First-principles data

Formula  Symmetry  System  Theory  Remark  E_form [eV]
hexagonal Pd6InSb  P-6m2  neutral Pd vacancy (site 1 of 2), 24-atom cell, from the pure elements  HSE06  doubtful: it includes the strain energy of another functional's geometry  1.18
tetragonal La2PdNi3As4  P-4m2  neutral Pd on the Ni site (4-fold site), 30-atom cell, from the pure elements  r²SCAN  -  -0.64
hexagonal Fr3TeSe  P-6  neutral Se vacancy, 30-atom cell, from the pure elements  MS-PBEl  doubtful: it includes the strain energy of another functional's geometry  0.92
tetragonal Ca2Pt3InAl4  P-4m2  neutral Pt vacancy (5-fold site), 30-atom cell, from the pure elements  PBEsol  -  3.18
monoclinic Sc2GeO5  C2/c  neutral O vacancy (site 7 of 8), 48-atom cell, from the pure elements  r²SCAN  -  6.99
In2Ga2AlN5  Cm  neutral O interstitial, 30-atom cell, from the pure elements  LAK  doubtful: it includes the strain energy of another functional's geometry  0.53
rhombohedral Ca3ZrTa3N8  R-3m  neutral Ta vacancy, 30-atom cell, from the pure elements  HSE06  doubtful: it includes the strain energy of another functional's geometry  10.90
tetragonal beryllium hydride (BeH2)  I-42d  neutral interstitial O, 48-atom cell, from the pure elements  r2SCAN+D3(BJ)  -  -4.08
rhombohedral Mo2Ru4CuAl  R-3m  neutral Ru vacancy (8-fold site), 32-atom cell, from the pure elements  PET-OMat-S (machine-learned potential)  -  1.60
monoclinic Cd7HgS7Se  Cm  neutral Cd self-interstitial, 32-atom cell, from the pure elements  r2SCAN+D3(BJ)-ATM  -  0.87
monoclinic Mg2LaCo9  C2/m  neutral Co vacancy (12-fold site), 36-atom cell, from the pure elements  PET-OMat-S (machine-learned potential)  -  0.04
hexagonal Ti5Co  P6_3/mmc  neutral Ti vacancy (12-fold site), 36-atom cell, Ti-rich  HSE06  doubtful: it includes the strain energy of another functional's geometry  1.66
trigonal ZrMoSeTe3  P3m1  neutral Mo on the Zr site, 24-atom cell, from the pure elements  HSE06  doubtful: it includes the strain energy of another functional's geometry  2.61
monoclinic Mg4CdZnSe6  P2/m  neutral Se vacancy (site 4 of 4), 24-atom cell, from the pure elements  optB86b-vdW  doubtful: it includes the strain energy of another functional's geometry  3.69
Al2PSb  R3m  neutral Al-on-Sb antisite (site 1 of 2), 72-atom cell, from the pure elements  PET-OMat-S (machine-learned potential)  -  1.93
orthorhombic SrYCuS3  Cmcm  neutral Y vacancy, 36-atom cell, from the pure elements  PBEsol  -  7.84
tetragonal In8As7Sb  I-42m  neutral As vacancy (site 2 of 3), 32-atom cell, from the pure elements  mBEEF  doubtful: it includes the strain energy of another functional's geometry  2.83
tetragonal WRuCo2  P4/mmm  neutral W on the Ru site, 32-atom cell, from the pure elements  TM  doubtful: it includes the strain energy of another functional's geometry  0.69
YCrO4F  C2/m  neutral Cr vacancy, 28-atom cell, from the pure elements  PBEsol  -  9.73
h-lithium manganese borate  -  neutral O vacancy (site 1 of 3), 36-atom cell, from the pure elements  PBEsol  not the ground state  5.70
hexagonal SrMgCu2  P6_3/mmc  neutral interstitial C, 32-atom cell, from the pure elements  r2SCAN-L  doubtful: it includes the strain energy of another functional's geometry  1.57
In6P2As3Sb  P1  neutral In vacancy (site 3 of 6), 24-atom cell, from the pure elements  PET-OMat-S+D3(BJ) (machine-learned potential)  -  1.84
orthorhombic Sc4InGaN6  Pmm2  neutral N vacancy (site 5 of 6), 24-atom cell, from the pure elements  rSCAN  doubtful: it includes the strain energy of another functional's geometry  3.44
hexagonal TaMoRh3Co3  P-6m2  neutral Mo on the Co site, 24-atom cell, from the pure elements  HSE06  doubtful: it includes the strain energy of another functional's geometry  0.90